Simulation summary

## Ti₂GeO₆ [C222], -1.2% uniaxial strain along [100]
DFT-PBEsol results
longest Ge bond length in the first coordination shell: 1.743 Å
mean transverse strain ε_trans: 0.452 %

## IrPtGe2 [Pmc21], -3.6% biaxial strain in the (010) plane
DFT-PBE results
longest Ge bond length in the first coordination shell: 2.922 Å
strain perpendicular to the (010) plane: 4.163 %

## NiPtGe₂ [Pmc2₁], +3.6% biaxial strain in the (001) plane
DFT-PBE results
longest Ge bond length in the first coordination shell: 3.020 Å
strain perpendicular to the (001) plane: -3.786 %

## ordered Li₂CdSn₀.₅Ge₀.₅S₄ [Pm], at 2 GPa
DFT-r2SCAN results
longest Ge bond length in the first coordination shell: 2.218 Å
relative volume variation: -4.362 %

## ordered GeS₀.₅Se₁.₅ [C2], +2% biaxial strain in the (100) plane
DFT-PBE results
longest Ge bond length in the first coordination shell: 2.404 Å
strain perpendicular to the (100) plane: -1.946 %

## HfNb3Si3Ge [Pm], -0.5% uniaxial strain along [010]
DFT-PBE results
longest Ge bond length in the first coordination shell: 2.891 Å
mean transverse strain ε_trans: 0.179 %

## Y2GeSnO7 [Cm], -2.25% biaxial strain in the (010) plane
DFT-PBE results
longest Ge bond length in the first coordination shell: 1.817 Å
strain perpendicular to the (010) plane: 2.628 %

## Ge3C [C2/m], -2% biaxial strain in the (010) plane
DFT-r2SCAN results
longest Ge bond length in the first coordination shell: 2.101 Å
strain perpendicular to the (010) plane: 0.975 %

## CsKGe2Br6 [Pm], -1% uniaxial strain along [100]
DFT-r2SCAN results
longest Ge bond length in the first coordination shell: 2.501 Å
mean transverse strain ε_trans: 0.331 %

## ordered Ge₀.₂₅Si₀.₇₅O₂ [C2], +0.5% biaxial strain in the (001) plane
DFT-PBE results
longest Ge bond length in the first coordination shell: 1.756 Å
strain perpendicular to the (001) plane: -0.017 %

## ordered Sn₀.₅Si₁.₅GeC [Cm], +0.5% biaxial strain in the (010) plane
DFT-PBE results
longest Ge bond length in the first coordination shell: 3.052 Å
strain perpendicular to the (010) plane: -0.147 %

## ordered Sn₀.₁₂₅Si₀.₃₇₅Ge₀.₅ [Cm], +1.5% biaxial strain in the (100) plane
DFT-r2SCAN results
longest Ge bond length in the first coordination shell: 2.603 Å
strain perpendicular to the (100) plane: -0.407 %

## SnGe3Si12 [Cm], +0.8% biaxial strain in the (100) plane
DFT-PBEsol results
longest Ge bond length in the first coordination shell: 2.449 Å
strain perpendicular to the (100) plane: -0.506 %

## ordered Ge₀.₅Si₀.₅O₂ [P2₁/c], +0.5% uniaxial strain along [010]
DFT-PBEsol results
longest Ge bond length in the first coordination shell: 1.898 Å
mean transverse strain ε_trans: -0.156 %

## Ge₂SiN₄ [P2₁/m], -1.5% biaxial strain in the (001) plane
DFT-PBE results
longest Ge bond length in the first coordination shell: 1.861 Å
strain perpendicular to the (001) plane: 1.101 %

## ordered MgSn₀.₅Ge₀.₅O₂ [Cm], -1% uniaxial strain along [100]
rev-vdW-DF2 results
longest Ge bond length in the first coordination shell: 2.268 Å
mean transverse strain ε_trans: 0.316 %